First-principles data

iron atom replacing platinum in a free-standing 1T-PtS2 monolayer / r²SCAN+rVV10 (remark: not checked against measurements) / formation energy when neutral (from bcc Fe and fcc Pt) 0.53 eV
H-passivated Ge(001)-(2×1), reaction SiHCl3(g) + H* → SiHCl2* + HCl(g) (exchange with a surface group; the two bonds swap partners) at a surface Ge atom, 2.56 nm² supercell / ωB97M-V//r²SCAN+rVV10 (remark: not checked against measurements) / adsorption energy before reaction (negative if bound) -0.42 eV / reaction energy (from the separated reactants to the separated products) 0.39 eV / reaction energy (from the separated reactants to the adsorbed products, before desorption) 0.15 eV / desorption energy of the gaseous product 0.24 eV
uncovered InAs(110) surface, reaction Ti(NMe2)4 → Ti(NMe2)3* + NMe2* (dissociative adsorption), 1.57 nm² supercell / r²SCAN+rVV10 / zero-point correction to the adsorption energy before reaction 0.02 eV / zero-point correction to the reaction energy (from the separated reactants to the product) 0.00 eV
NiSi2 in Fm-3m, tungsten atom occupying a silicon lattice site, chemical potentials bounded by the elemental phases or spontaneous vacancy formation, competing compounds not considered / optB86b-vdW on r²SCAN geometries (remark: not checked against measurements) / solution energy (Ni-rich, W from bulk W) 1.15 eV / solution energy (Si-rich, W from bulk W) 1.64 eV
hydrogen replacing one host atom in the outermost plane of the palladium (100) surface, vacancy formation included, H at the side of the vacancy / rev-vdW-DF2 (remark: this method missed its lab check on pure metals) / substitution energy (H taken from gaseous ½ H2, Pd returned to solid Pd) 0.18 eV / segregation energy (from the like site 3.9 Å deep, negative if this site is favored) -0.80 eV
unmodified NiAl (110) surface, ordered monolayer of the carboxylic acid C7HF5O2 (R-COOH → RCOO* + ½ H2, R = pentafluorophenyl), Γ = 2.89 molecules nm⁻², 1/cell / rev-vdW-DF2 (remark: this kind of calculation missed its lab check; such tilts were far too large) / tilt of the tails from the surface normal 6 degrees
zinc-blende CdTe in F-43m, Al on Cd's site / HSE06 (remark: this method missed its lab check) / highest stable charge 1 e / lowest stable charge 0.00 e
a-InZnO (In:Zn = 1:1), Zn atom (neighbours O at 1.87, 1.93 and 1.95 Å; nearest metal Zn at 2.69 Å; 4.74 Å from the defect) at an O vacancy holding one H (charge 0; as H on metal; the missing O was bonded to 1 In and 2 Zn; nearest metals Zn at 1.8 Å, Zn at 1.9 Å, In at 2.7 Å, Zn at 3.2 Å and Zn at 3.7 Å) / r²SCAN (remark: a learned potential made the glass; this form is never the stable one in HSE06) / net s spin on the atom (in its PAW sphere) 0.000 electrons / net p spin on the atom (in its PAW sphere) 0.014 electrons / net d spin on the atom (in its PAW sphere) 0.021 electrons
a-TiSi2O6, one CO2 molecule, at one cell's bottleneck, in a ring of 1 Ti, 7 Si and 8 O atoms, centred 1.98 Å from the nearest atom of the undisturbed glass, closest contact C to O 2.42 Å, at the transition state / r²SCAN+rVV10 (remark: a learned potential made the glass; for the intact gas, which may also react with the glass) / harmonic wavenumber of the guest with the glass held still (highest mode) 2400 cm-1 / harmonic wavenumber of the guest with the glass held still (2nd highest mode) 1340 cm-1 / harmonic wavenumber of the guest with the glass held still (3rd highest mode) 630 cm-1 / harmonic wavenumber of the guest with the glass held still (4th highest mode) 580 cm-1 / harmonic wavenumber of the guest with the glass held still (5th highest mode) 270 cm-1 / harmonic wavenumber of the guest with the glass held still (6th highest mode) 250 cm-1
silanol-terminated SiO2 (α-cristobalite, (101) face) with 4.9 single ≡Si–OH sites per nm², O atom (in C4H13MoN2O; bonded to H and Mo; accepting 2 H bonds from O) of the adsorbed product of the step O-Mo(NMe2)3* + H2O → O-Mo(NMe2)2(OH)* + HNMe2 (earlier: Mo(NMe2)4 binds at O-H and loses NMe2 as HNMe2), θ = 0.61 nm⁻² / r²SCAN on r²SCAN+rVV10 geometries (remark: not fully relaxed in its magnetic state; the product may have lower forms) / Bader charge of O (ground state) -1.26 e / Bader charge of O (with the core hole, counting its charge) -0.78 e / adsorbate's gain of Bader electrons with the core hole (which overstates the charge transfer) 0.17
the reaction N2O* → NO* + N* on Ru(0001) precovered with 3.1 Me-amd per nm², 1.59 nm² cell, Me-amd: N,N'-dimethylacetamidinate / RPBE//rev-vdW-DF2 (remark: the top lies below the separated reactants or products) / energy of the transition state relative to the gas-phase reactant 0.40 eV
pre-reaction complex for the gas-phase abstraction reaction Al(C2H5)3 + CF3 → Al(C2H4)(C2H5)2 + CHF3, multiplicity = 2 / PBE0-D3(BJ)//ωB97X-D3(BJ) (remark: not checked against measurements) / enthalpy at 298 K relative to the separated reactants -7.2 kJ/mol
TiN(111)/a-HfO2/TiN(111) (+5.2 O/nm²), O atom (bonded to 3 Hf at 2.03 to 2.11 Å; 3.6 Å into the amorphous HfO2 from the electrode's outer plane) in a stack / LAK ΔSCF on r²SCAN geometries (remark: atoms' shifts narrowly missed their lab check; one small model of the interface; the stack has a lower, rebuilt form; the oxide's binding energies are probably too high) / core-level O 1s binding energy (from the Fermi level, calibrated to one measured line) 531.74 eV
oxidation of GeH3-H at the Ge-H bond by aqueous H2O2 in the presence of HF, 3 extra waters included explicitly, relative to the preassociated etchant at 1 M, single-step oxidation path / LC-ωPBE-D3(BJ)/SMD//B3LYP-D4 (remark: this method missed its lab check) / Gibbs energy of the reactant complex relative to the separated reactants (25 °C) 21.3 kJ/mol / Gibbs energy of the transition state relative to the separated reactants (Ge-O forms, H-O forms, Ge-H breaks and O-O breaks, 25 °C) 173.7 kJ/mol / Gibbs energy of the product complex relative to the separated reactants (25 °C) -348.1 kJ/mol
Si(100)-(2×1), with one F on each dimer atom, surface Si atom (bonded to F and Si, and to F and Cl of the adsorbate; 0.7 Å below the adsorbate-free surface's top heavy atom) beside reacted ClF3 (split into Cl (on Si) and 3 × F (on Si)), coverage 0.85 per nm² / r²SCAN on r²SCAN+rVV10 geometries (remark: other products may be lower) / Bader charge of Si (ground state) 2.25 e / Bader charge of Si (with the core hole, counting its charge) 1.95 e
TS for the homogeneous vapor-phase exchange of ligands that converts Al(CH3)2Cl and SiCl(CH3)3 into Al(CH3)Cl2 and Si(CH3)4, singlet PES / ωB97X-D3(BJ) / magnitude of the imaginary frequency 242 cm-1 / total Hirshfeld charge on the first reactant's atoms -0.14 e
bixbyite In2O3 in Ia-3, Pd on In's site, charge 0, spin 1/2, on the In site with 6 O at a mean 2.18 Å, about Ci symmetry, nucleus: In with 6 O at 2.13 to 2.23 Å, 3.32 Å from the atom with the most spin, mean of 2 alike / r²SCAN on HSE06 geometries (remark: rough, as it's sensitive to the k-mesh; the isotropic part lacks core polarization) / isotropic ¹¹⁵In hyperfine coupling a -12.8 MHz / axial ¹¹⁵In hyperfine coupling b (A∥ = a + 2b) 0.21 MHz
gaseous WH(CH3)5 / ωB97X-D3(BJ) / dipole moment 1.57 D
TiTaN2 in I41/amd, V_Ta–F complex, F next to 6 N and 2 Ta and 1 Ti, one Ti atom moved from its own site to a site of Ta, including the vacancy's formation, F taken from HF with release of H2, removed Ta referred to the pure element / r²SCAN+rVV10 on rescaled r²SCAN geometries (remark: not checked against measurements; the real crystal is probably full of vacancies, unlike this ideal one) / solution energy (without zero-point energy) 1.72 eV / solution energy (with zero-point energy from r2SCAN) 1.68 eV
wurtzite CdSe in P63mc, Te on Se's site, with the pure elements as reservoirs / HSE06 (remark: not checked against measurements) / formation energy with Fermi level in mid gap 0.53 eV / most stable charge with Fermi level in mid gap 0.00 e / formation energy with Fermi level at valence band top (charge 0) 0.53 eV
SiO2 on Si0.75Ge0.25(110) strained to Si, O atom (bonded to 2 Si at 1.62 to 1.64 Å with an angle of 127°; 2.3 Å from the defect's centre; 2.3 Å into the amorphous SiO2 from the interface) at an O vacancy (charge 0; 0.6 Å into the amorphous SiO2 from the interface) in a stack / PBEsol ΔSCF on HSE06 geometries (remark: atoms' shifts narrowly missed their lab check; one small model of the interface) / core-level O 1s binding-energy shift (relative to the mean line inside the amorphous SiO2 without the defect) -0.55 eV / initial-state part of the O 1s shift (relative to the mean line inside the amorphous SiO2 without the defect) 0.06 eV / final-state (screening) part of the O 1s shift (relative to the mean line inside the amorphous SiO2 without the defect) -0.61 eV
amorphous Hf2Si2O5N2 with one added Mo atom, charge state +1, EF at midgap, averaged over the lowest-energy site of each cell / r²SCAN+rVV10 on r²SCAN geometries (remark: not checked against measurements; a learned potential made the glass) / solution energy (against bulk Mo) 2.62 eV / solution energy (against a free Mo atom) -3.37 eV
alpha-Al2O3 in R-3c, defect pair of a fluorine atom occupying an oxygen lattice site and a hydrogen interstitial defect, net magnetization 0 μB (q = +2), 1 μB (q = +1), metastable geometry for q = +2 / r²SCAN (remark: one charge is never the lowest (negative U); the pair isn't bound at some charges; one vibration describes it poorly; such values missed their lab check) / Huang Rhys factor (charge +2, from the geometry of charge +1) 32 / effective phonon energy (charge +2, along the +2/+1 configuration coordinate) 133 meV / effective phonon energy (charge +1, along the +2/+1 configuration coordinate) 70 meV
clean AlN(10-10) slab, W atom (in C10H24N3W; bonded to 3 N, and to 3 N and Al of the surface) of reacted W(NtBu)2(NMe2)2 (split into C10H24N3W (on Al and N) and C2H6N (on Al)), θ = 0.59 nm⁻² / HSE06 ΔSCF on r²SCAN+rVV10 geometries (remark: not checked against measurements; other products may be lower; less sure, as electrons probably drifted into a level that the hole pulls down; less sure for a transition metal in a compound) / core-level W 4f7/2 binding-energy shift (relative to W bonded to 4 N in gaseous W(NtBu)2(NMe2)2) 0.84 eV
rock-salt MgO, defect pair of a boron atom occupying a magnesium lattice site and a titanium atom occupying a magnesium lattice site, charge 0, spin 3/2, about C1 symmetry, nucleus: O with 1 B at 1.54 Å and 5 Mg at 2.08 to 2.37 Å, 3.49 Å from the atom with the most spin / r²SCAN on HSE06 geometries (remark: a state with opposed spins is lower; the ground state is unsure; in a test radical the isotropic part was over 25% off the all-electron value) / isotropic ¹⁷O hyperfine coupling a -24.0 MHz / axial ¹⁷O hyperfine coupling b (A∥ = a + 2b) -1.97 MHz
reaction Si2H6* → SiH3SiH2* + H* on Si-terminated IrSi(011) (axes b < a < c) precovered with 4.4 PF3 per nm², supercell area of 1.57 nm² / optB88-vdW//rev-vdW-DF2 (remark: the same calculation in rev-vdW-DF2 missed its lab check on clean surfaces' barriers; the saddle has no imaginary mode on a rigid slab; it binds differently on the clean surface) / energy of the transition state less that on the clean surface, both relative to the gas -0.06 eV
isolated P adatom on the clean (010) surface of NiSi (space group Pnma, shortest axis b) / transition-state theory on r²SCAN+rVV10 (remark: this method missed its lab check on barriers; probably depends on the cell's size; the thin slab distorts; the surface is metastable, as it has a lower form) / rate per path of hopping in the second easiest direction (25 °C) 3.1e-11 s⁻¹ / rate per path of hopping in the second easiest direction (100 °C) 1.5e-06 s⁻¹ / rate per path of hopping in the second easiest direction (250 °C) 0.36 s⁻¹ / rate per path of hopping in the second easiest direction (400 °C) 330 s⁻¹
amorphous silicon oxycarbide with 9% C and no H (modelled as Si42C10O64), reaction Si-C + HCl → Si-Cl + H-C of one molecule with one Si-C bond, at one 1.89 Å bond picked as typical, with the attacked Si bonded to 2 O and 2 C, and the leaving C to 4 Si at angles of 82°, 112° and 120° to the bond / PBE0-D3(BJ) on r²SCAN+rVV10 geometries (remark: the same calculation in r2SCAN+rVV10 missed its lab check on reaction energies; the glass is a bond-switching model) / reaction energy (from the free gas and the empty glass, negative if favourable) 1.04 eV
Si vacancy near the interface of nitrided SiO2 on Si(110), 8.4 Å into the Si from interface 1, Si coordination 4 / HSE06 (remark: one site in one model) / net spin moment (charge state 0) 0.00 μB / shortest distance across the vacancy, Si-Si (charge state 0) 2.84 Å
a-InZnO (In:Zn = 1:2), O atom (neighbours Zn at 1.92 Å (which has 3 O), In at 2.10 Å (5 O), Zn at 2.11 Å (5 O), In at 2.19 Å (5 O); 2.94 Å from the defect) at an O vacancy holding one H (charge +1; as H on metal; the missing O was bonded to 1 In and 3 Zn; nearest metals Zn at 1.9 Å, Zn at 1.9 Å, In at 2.4 Å, Zn at 2.8 Å and In at 3.0 Å) / r²SCAN (remark: such values missed their lab check; a learned potential made the glass; includes a lasting rearrangement of the glass) / quadrupole coupling C_Q of ¹⁷O 1.20 MHz / field-gradient asymmetry η 0.82
hexagonal GaN, strontium atom occupying a gallium lattice site, charge 0, spin 1/2, about Cs symmetry, nucleus: Ga with 4 N at 1.92 to 1.96 Å, 1.96 Å from the atom with the most spin, mean of 2 alike / HSE06 / quadrupole coupling eQVzz/h of ⁶⁹Ga 22.0 MHz / field-gradient asymmetry η 0.50 / net spin on the atom (in its Voronoi cell) -0.008 electrons / net s spin on the atom (in its PAW sphere) -0.005 electrons / net p spin on the atom (in its PAW sphere) -0.012 electrons / net d spin on the atom (in its PAW sphere) 0.006 electrons
the aqueous reaction H2O + Hf(OH)(OSiH3)3 → SiH3(OH) + Hf(OH)2(OSiH3)2, undissociated molecules at 1 mol/L in pure water, no explicit solvent / LC-ωPBE-D3(BJ)/SMD//B3LYP-D4 (remark: checked against only a few measurements) / Gibbs energy of reaction at 25 °C 16.1 kJ/mol